Computed values

Formula, Case, Method, Remark, Free-surface segregation energy from an interstitial site in bulk NiAl (negative if bound) (solute on the NiAl fracture surface) [eV]
B_i at the NiAl(110)/w-AlN(0001̄) (N-terminated) commensurate interface, "interfacial solute density of one atom per 0.93 nm², 8:11 surface cells in coincidence at 12.4°, AlN side strained by 3.7% and -2.7%", r²SCAN, "not checked against measurements; an idealized interface, with no sites tried inside the AlN; the fracture surfaces are metastable; the conductor would break within itself first", -3.16